First-principles data

gaseous SiF2(NEt2), name: (diethylamido)difluorosilicon
functional: r2SCAN-D4//ωB97X-D3(BJ)
remark: not checked against measurements
vertical ionisation energy (VIE): 7.90 eV
IE_ad: 7.03 eV
vertical first electron affinity: 0.66 eV
adiabatic electron affinity E<sub>ea</sub>: 1.57 eV
anion vertical detachment energy: 2.43 eV

gaseous CrO2HEt, name: ethylhydridodioxochromium
functional: r2SCAN-D4//ωB97X-D3(BJ)
remark: not checked against measurements; the double hybrid and the other functionals disagree
vertical ionisation energy (VIE): 10.38 eV
adiabatic ionization energy (AIE) including structural rearrangement of the cation: 7.20 eV
vertical first electron affinity: 0.60 eV
adiabatic electron affinity (AEA) for forming the rearranged anion: 2.36 eV
E(neutral) − E(anion) at the rearranged anion geometry: 2.90 eV

gaseous CH2SiH3, name: silylmethyl radical
functional: B2GP-PLYP-D3(BJ)//ωB97X-D3(BJ)
remark: not checked against measurements
vertical ionisation energy (VIE): 9.37 eV
adiabatic ionization energy (AIE) including structural rearrangement of the cation: 6.91 eV
vertical first electron affinity: 0.62 eV
anion vertical detachment energy: 1.20 eV

gaseous TaCl(NH2), name: amidochlorotantalum
functional: ωB97M-V//ωB97X-D3(BJ)
remark: not checked against measurements; a ground state's spin is unsure; spin-contaminated
vertical ionisation energy (VIE): 7.44 eV
IE_ad: 7.23 eV
vertical first electron affinity: 0.71 eV
adiabatic electron affinity E<sub>ea</sub>: 0.87 eV

gaseous MoOBr3, name: tribromooxomolybdenum
functional: r2SCAN-D4//ωB97X-D3(BJ)
remark: not checked against measurements
vertical ionisation energy (VIE): 8.29 eV
IE_ad: 8.11 eV
vertical first electron affinity: 2.45 eV
adiabatic electron affinity E<sub>ea</sub>: 2.92 eV
anion vertical detachment energy: 3.18 eV

gaseous SiCl(NHMe), name: chloro(methylamido)silicon
functional: B2GP-PLYP-D3(BJ)//ωB97X-D3(BJ)
remark: not checked against measurements
vertical ionisation energy (VIE): 9.24 eV
IE_ad: 8.65 eV
adiabatic electron affinity E<sub>ea</sub>: 0.14 eV
anion vertical detachment energy: 1.09 eV

gaseous AlCl2(NHtBu), name: (tert-butylamido)dichloroaluminium
functional: PBE0-D3(BJ)//ωB97X-D3(BJ)
vertical ionisation energy (VIE): 9.03 eV

gaseous Mo(NtBu)2(NMe2)2, name: bis(tert-butylimido)bis(dimethylamido)molybdenum
functional: r2SCAN-D4//ωB97X-D3(BJ)
remark: not checked against measurements
vertical ionisation energy (VIE): 6.58 eV
IE_ad: 6.57 eV
adiabatic electron affinity E<sub>ea</sub>: 0.34 eV
anion vertical detachment energy: 1.11 eV

gaseous Si(OMe)3(O2CH), name: (formato)trimethoxysilane
functional: PBE0-D3(BJ)//ωB97X-D3(BJ)
remark: not checked against measurements
vertical ionisation energy (VIE): 10.08 eV
IE_ad: 9.41 eV

gaseous Co(CO), name: carbonylcobalt
functional: CCSD(T)//ωB97X-D3(BJ)
vertical ionisation energy (VIE): 7.10 eV
IE_ad: 6.94 eV

gaseous Mo(NtBu)F2, name: (tert-butylimido)difluoromolybdenum
functional: ωB97M-V//ωB97X-D3(BJ)
remark: not checked against measurements
vertical ionisation energy (VIE): 8.43 eV
IE_ad: 7.93 eV
vertical first electron affinity: 1.19 eV
adiabatic electron affinity E<sub>ea</sub>: 1.29 eV
anion vertical detachment energy: 1.34 eV

gaseous InH(OiPr), name: hydrido(isopropoxo)indium
functional: B2GP-PLYP-D3(BJ)//ωB97X-D3(BJ)
remark: not checked against measurements
vertical ionisation energy (VIE): 7.62 eV
IE_ad: 6.69 eV
vertical first electron affinity: 1.28 eV
adiabatic electron affinity E<sub>ea</sub>: 1.84 eV
anion vertical detachment energy: 2.19 eV